{"compound": "C at the Σ11 [1-10] symmetric tilt grain boundary with (113) boundary plane in fcc Rh", "system": "interstitial segregant, 2.78 atoms/nm² of boundary", "method": "DFT (r2SCAN)", "minimum C-Rh distance [Å]": 2.06, "q_Bader(C solute) [e]": -0.59, "additional expansion perpendicular to the boundary plane vs. the clean boundary [Å]": 0.12}